First-principles data

Crystal	Space group	Theory	Result
tetragonal Hf2MoAl	P4/mmm, no. 123	r2SCAN meta-GGA	hafnium 5d occupation number per atom 3.0; barycentre of the filled part of the Hf 5d band referenced to the Fermi energy -1.81 eV; molybdenum 4d occupation number per atom 5.4; barycentre of the filled part of the Mo 4d band referenced to the Fermi energy -1.42 eV; aluminum 3p occupation number per atom 2.4; barycentre of the filled part of the Al 3p band referenced to the Fermi energy -2.39 eV
triclinic C7H13Br3OTe	P-1, no. 2	r²SCAN+rVV10	tellurium 5s occupation number per atom 1.8; occupied Te 5s band center relative to the valence band maximum -10.49 eV; tellurium 5p occupation number per atom 2.8; occupied Te 5p band center relative to the valence band maximum -3.25 eV; bromine 4p occupation number per atom 5.3; occupied Br 4p band center relative to the valence band maximum -1.39 eV
Na4Ce3PaSe8	R-3m	r²SCAN+rVV10	cerium 5d occupation number per atom 1.8; cerium 4f occupation number per atom 1.2; barycentre of the filled part of the Ce 4f band referenced to the Fermi energy -0.98 eV; protactinium 6d occupation number per atom 2.2; protactinium 5f occupation number per atom 1.9; barycentre of the filled part of the Pa 5f band referenced to the Fermi energy -1.04 eV
monoclinic AgInGa2	P21/m, no. 11	r2SCAN meta-GGA	silver 4d occupation number per atom 9.7; barycentre of the filled part of the Ag 4d band referenced to the Fermi energy -5.62 eV; indium 5s occupation number per atom 1.3; barycentre of the filled part of the In 5s band referenced to the Fermi energy -4.95 eV; indium 5p occupation number per atom 1.8; barycentre of the filled part of the In 5p band referenced to the Fermi energy -3.80 eV
cubic Sc4NiGa12	Im-3m, no. 229	r2SCAN meta-GGA	gallium 4p occupation number per atom 2.2; barycentre of the filled part of the Ga 4p band referenced to the Fermi energy -3.99 eV
orthorhombic Ce2HfNbN5	Cmc21, no. 36	r2SCAN meta-GGA	cerium 5d occupation number per atom 1.5; barycentre of the filled part of the Ce 5d band referenced to the Fermi energy -3.89 eV; cerium 4f occupation number per atom 1.1; barycentre of the filled part of the Ce 4f band referenced to the Fermi energy -0.91 eV; hafnium 5d occupation number per atom 2.0; barycentre of the filled part of the Hf 5d band referenced to the Fermi energy -4.22 eV
orthorhombic SrCa2Ga3	Cmmm, no. 65	r2SCAN meta-GGA	gallium 4s occupation number per atom 1.6; barycentre of the filled part of the Ga 4s band referenced to the Fermi energy -5.80 eV; gallium 4p occupation number per atom 2.7; barycentre of the filled part of the Ga 4p band referenced to the Fermi energy -1.35 eV
tetragonal Pd6ZnIn	P4/mmm, no. 123	r2SCAN meta-GGA	indium 5p occupation number per atom 2.0; barycentre of the filled part of the In 5p band referenced to the Fermi energy -3.63 eV
orthorhombic ScZrGa4	Imm2, no. 44	r2SCAN meta-GGA	gallium 4p occupation number per atom 2.3; barycentre of the filled part of the Ga 4p band referenced to the Fermi energy -3.54 eV
tetragonal strontium niobium oxynitride	P4mm, no. 99	r2SCAN meta-GGA	niobium 4d occupation number per atom 2.9; occupied Nb 4d band center relative to the valence band maximum -3.44 eV; oxygen 2p occupation number per atom 5.0; occupied O 2p band center relative to the valence band maximum -3.09 eV; nitrogen 2p occupation number per atom 4.2; occupied N 2p band center relative to the valence band maximum -1.09 eV
tetragonal HfNi5P	P4/mmm, no. 123	r2SCAN meta-GGA	hafnium 5d occupation number per atom 3.2; barycentre of the filled part of the Hf 5d band referenced to the Fermi energy -3.47 eV; nickel 3d occupation number per atom 8.8; barycentre of the filled part of the Ni 3d band referenced to the Fermi energy -2.51 eV; phosphorus 3p occupation number per atom 3.9; barycentre of the filled part of the P 3p band referenced to the Fermi energy -5.83 eV
orthorhombic Ba3InSb3	Cmce, no. 64	r²SCAN+rVV10	barium 5p occupation number per atom 6.0; occupied Ba 5p band center relative to the valence band maximum -13.56 eV; indium 5s occupation number per atom 1.2; occupied In 5s band center relative to the valence band maximum -6.06 eV; indium 5p occupation number per atom 2.1; antimony 5s occupation number per atom 1.7
Ti2CoPt2CuZn2	P-4m2	r2SCAN meta-GGA	copper 3d occupation number per atom 9.7; barycentre of the filled part of the Cu 3d band referenced to the Fermi energy -3.30 eV; zinc 3d occupation number per atom 10; barycentre of the filled part of the Zn 3d band referenced to the Fermi energy -7.40 eV
UOs3B2	P6/mmm	r2SCAN meta-GGA	boron 2p occupation number per atom 2.5; barycentre of the filled part of the B 2p band referenced to the Fermi energy -4.68 eV
monoclinic KThReN4	P21/m, no. 11	r2SCAN meta-GGA	rhenium 5d occupation number per atom 4.2; occupied Re 5d band center relative to the valence band maximum -3.89 eV; nitrogen 2p occupation number per atom 4.0; occupied N 2p band center relative to the valence band maximum -1.98 eV
Ba5Sn2P6	Pbam	r²SCAN+rVV10	barium 5p occupation number per atom 6.0; occupied Ba 5p band center relative to the valence band maximum -13.06 eV; tin 5s occupation number per atom 1.3; occupied Sn 5s band center relative to the valence band maximum -7.99 eV; tin 5p occupation number per atom 2.4; phosphorus 3p occupation number per atom 4.4
monoclinic K5Eu2Si4O13F	P21/m, no. 11	r2SCAN meta-GGA	potassium 3p occupation number per atom 6.0; occupied K 3p band center relative to the valence band maximum -12.29 eV; europium 5d occupation number per atom 1.2; occupied Eu 5d band center relative to the valence band maximum -2.96 eV; europium 4f occupation number per atom 6.2; occupied Eu 4f band center relative to the valence band maximum -0.86 eV
monoclinic MnFe3(PO4)4	Pc, no. 7	r²SCAN+U	oxygen 2p occupation number per atom 5.1; occupied O 2p band center relative to the valence band maximum -3.19 eV
tetragonal Ti5GeSb2	I4/mcm, no. 140	r2SCAN meta-GGA	titanium 3d occupation number per atom 3.1; barycentre of the filled part of the Ti 3d band referenced to the Fermi energy -1.56 eV; germanium 4s occupation number per atom 1.3; barycentre of the filled part of the Ge 4s band referenced to the Fermi energy -9.50 eV; germanium 4p occupation number per atom 3.2; barycentre of the filled part of the Ge 4p band referenced to the Fermi energy -3.66 eV
tetragonal BaAg2S2	I4/mmm, no. 139	r2SCAN meta-GGA	silver 4d occupation number per atom 9.9; occupied Ag 4d band center relative to the valence band maximum -3.48 eV; barium 5p occupation number per atom 6.0; occupied Ba 5p band center relative to the valence band maximum -12.96 eV; sulfur 3p occupation number per atom 5.2; occupied S 3p band center relative to the valence band maximum -2.35 eV
orthorhombic MgRh5	Cmmm, no. 65	r2SCAN meta-GGA	rhodium 4d occupation number per atom 8.3; barycentre of the filled part of the Rh 4d band referenced to the Fermi energy -2.77 eV
NaTl3Pa2Te6	C2/m	r²SCAN+rVV10	thallium 6s occupation number per atom 1.9; occupied Tl 6s band center relative to the valence band maximum -5.11 eV; thallium 6p occupation number per atom 1.0; protactinium 6d occupation number per atom 2.5; protactinium 5f occupation number per atom 1.8; occupied Pa 5f band center relative to the valence band maximum -0.65 eV
orthorhombic Y6Ga2Al	Immm, no. 71	r2SCAN meta-GGA	aluminum 3p occupation number per atom 2.6; barycentre of the filled part of the Al 3p band referenced to the Fermi energy -1.61 eV
orthorhombic Y2Zn3Sn	Fmmm, no. 69	r2SCAN meta-GGA	tin 5p occupation number per atom 3.6; barycentre of the filled part of the Sn 5p band referenced to the Fermi energy -2.70 eV